DFT results

Ru2 Ta1 Ti1 (P4/mmm, no. 123), (001)-plane biaxial strain: +1%, cell clamped out of plane | DFT (PBEsol) (remark: doubtful: the average over energy may be far from the value at the Fermi level itself, and can even change the other way) | electronic DOS in a window of about ±0.2 eV centered on the Fermi energy 0.817 states/eV per atom